Calculated properties

compound	space group	case	theory	result
CSb₂Sc₂Y₂	I4/mmm, No. 139	-	HSEsol	electronic density of states near the Fermi level (within about 0.2 eV) 0.774 states/eV per atom
AgAsLa₂(110) slab	Cmcm, No. 63	film thickness 8.0 Å	r²SCAN	electronic density of states near the Fermi level (within about 0.2 eV) 0.897 states/eV per atom
LaIr2Ga2	P4/nmm	(100) surface, 6.4 Å film	r²SCAN	electronic density of states near the Fermi level (within about 0.2 eV) 0.550 states/eV per atom
IrNb	-	(101) thin film, approximately 9 Å thick, with Ta on the outermost Nb sites	vdW-DF2	electronic density of states near the Fermi level (within about 0.2 eV) 0.840 states/eV per atom
AgBrCl	Cm, No. 8	-	optB86b-vdW	electronic density of states near the Fermi level (within about 0.2 eV) 0.726 states/eV per atom; ⟨vF⟩ 3.228 10⁵ m/s
As₂BaMgSn	Cmc2₁, No. 36	-	HSE	electronic density of states near the Fermi level (within about 0.2 eV) 0.067 states/eV per atom
Cu₂Sc₂Zn(100) slab	P4/mbm, No. 127	film thickness 7.0 Å	GGA-PBEsol	electronic density of states near the Fermi level (within about 0.2 eV) 0.851 states/eV per atom
GaIn₂Te₃(100) slab	I4/mmm, No. 139	film thickness 6.4 Å	LDA	electronic density of states near the Fermi level (within about 0.2 eV) 0.352 states/eV per atom
GaMgSc(10-10) slab	P-62m, No. 189	film thickness 12.0 Å	SG4	electronic density of states near the Fermi level (within about 0.2 eV) 0.710 states/eV per atom
Fe₃Mn	P4/mmm, No. 123	-	r²SCAN	electronic density of states near the Fermi level (within about 0.2 eV) 0.581 states/eV per atom; ⟨vF⟩ 3.253 10⁵ m/s; spin polarisation near the Fermi level 26.13 %; max. atomic spin moment ms 2.625 μ_B
Al₄Ge₂RhY₂(101) slab	I4/mmm, No. 139	film thickness 8.1 Å	mTASK	electronic density of states near the Fermi level (within about 0.2 eV) 0.441 states/eV per atom
Ga₃PtRu₂(101) slab	P4/mmm, No. 123	film thickness 8.6 Å	WC	electronic density of states near the Fermi level (within about 0.2 eV) 0.570 states/eV per atom